Simulation summary

Cr₄Mo₃ [C2/m] by PET-OMat-S (machine-learned potential) => compression modulus 228 GPa
BaMgAg₂P₂O₈ [P-3] by PBEsol => compression modulus 98 GPa
GeSnO₃ [R3m] by r2SCAN => compression modulus 123 GPa
Sr4Bi2S [I4/mmm] by PBEsol => compression modulus 34 GPa
Ga5AlAs4Sb2 [P3m1] by PET-OMat-S (machine-learned potential) => compression modulus 54 GPa
perovskite-type Mn4C [Pm-3m] by SevenNet-l3i5 (machine-learned potential) => compression modulus 88 GPa
MoFe₇ [P-6m2] by PET-OMat-S (machine-learned potential) => compression modulus 136 GPa
HgCd₂Te₃ [Imm2] by PET-OMAD-S (machine-learned potential) => compression modulus 40 GPa
TlSbF₄ [C2] by r2SCAN => compression modulus 19 GPa
Sr₂AuSbO₆ [C2/m] by MACE-MPA-0 (machine-learned potential) => compression modulus 91 GPa
AuPO2 [Pm] by rev-vdW-DF2 => compression modulus 45 GPa
ordered Ba₀.₅Ca₀.₅Te [P4/mmm] by LDA => compression modulus 39 GPa
Mo₅Pt₄Mn [P4/mmm] by MACE-MPA-0 (machine-learned potential) => compression modulus 261 GPa
HfSiO₄ [Cmmm] by HSE06 => compression modulus 274 GPa
ZrNbGaC [P-6m2] by r2SCAN => compression modulus 163 GPa
Cu₈Sn₃ [C2/m] by r2SCAN => compression modulus 115 GPa